Within DFT (LDA), As₅P₃Zr₄ (Pm) is found to have a unit-cell parameter a of 6.614 angstrom, a unit-cell parameter b of 3.583 angstrom, a unit cell dimension c of 8.881 angstrom, a density ρ of 6.568 g/cm^3, a mean nearest-neighbor separation of 2.644 angstrom and a conventional unit-cell parameter β of 90.28 deg.
Sc3AlN4 (R-3m) (-1.6% uniaxial strain along [0001]) was studied in PET-MAD-S 1.6+D3(BJ) (machine-learned potential), where its average volume per atom equals 10.3 Å3/atom.
Within SevenNet-l3i5 (machine-learned potential), CaCdGeP₂ (P6₃mc) is found to have a lowest optical-branch frequency at the BZ center (negative for an imaginary mode) of 21.08 cm⁻¹.
Ag₂Mn₃Zn₅ (P4/mmm) was studied in DFT (PBEsol), where its N(E) within ~0.2 eV of EF equals 0.526 states/eV per atom, its spin polarization near the Fermi level equals -37.77 % and its max. atomic spin moment ms equals 2.764 μB.
Within AM05, AgCoCu₂ (Pmm2) is found to have a N(E) within ~0.2 eV of EF of 0.895 states/eV per atom, an average electron speed at the Fermi level of 2.908 10⁵ m/s, a spin polarization near the Fermi level of -62.09 % and a max. atomic spin moment ms of 1.513 μB.
C₄Ge₃Sn (R3̄m) was studied in PET-OMAD-S (machine-learned potential), where its enthalpy of formation equals 0.60 eV per atom.
Within DFT (r2SCAN), C₂Co₃Fe₃Mg₂ (P4̄m2) is found to have an average volume per atom of 11.3 Å3/atom.
Within DFT (LDA), zirconium titanate (ZrTiO₄) (P2₁) (remark: doubtful) is found to have a harmonic average of the effective mass of holes over crystal directions of 1.617 mₑ.
Within DFT (PBE), HfO₈Si₂Ti (I4̄m2) is found to have an enthalpy of formation of -2.89 eV per atom.
Within DFT (PBEsol), As₃Ga₅P₂ (R3m) is found to have a density ρ of 4.880 g/cm^3, a mean nearest-neighbor separation of 2.392 angstrom, a unit-cell parameter a of 3.939 angstrom, a unit cell dimension c of 48.26 angstrom and an average nearest-neighbor distance at the 4-coordinate Ga site of 2.413 angstrom.
CoFe₃ (Cmmm) was studied in DFT (PBE), where its magnetization M equals 2.30 μB/atom. Experimentally, CoFe3 (phase not stated) has a saturation moment per atom of 2.5 μB (approximate peak value of Fe-Co alloys near this composition).
A sheet of CaCl2 (-1.5% uniaxial strain in its plane, at right angles to a shortest lattice vector) was studied in DFT (PBEsol), where its mean nearest-neighbor separation equals 2.710 angstrom, its geometric thickness (center to center of the outermost atoms) equals 2.808 angstrom, its d_min(Cl–first shell) equals 2.710 angstrom, its first-shell Cl bond distance (max.) equals 2.723 angstrom and its in-plane transverse strain equals 0.338 %.
Within DFT (LDA), K₂NbO₆Ta (P4/mmm) (strained +3.6% in shear between [001] and [100]) (remark: doubtful) is found to have a conduction-band effective mass of 0.39 mₑ.
OsRuAs4 (P2/m) (+1.5% uniaxial strain along [001], other dimensions held) was studied in PET-MAD-S 1.6 (machine-learned potential) (remark: without LO-TO splitting), where its highest-frequency Γ mode without LO–TO splitting equals 307 cm⁻¹.
CoLaMn (Imma) was studied in DFT (PBE), where its first-shell La bond distance (max.) equals 3.325 angstrom.
Se₅V₂ (I4/mmm) was studied in DFT (PBE) (remark: doubtful: it includes the strain energy of another functional's geometry), where its enthalpy of formation equals -0.19 eV per atom.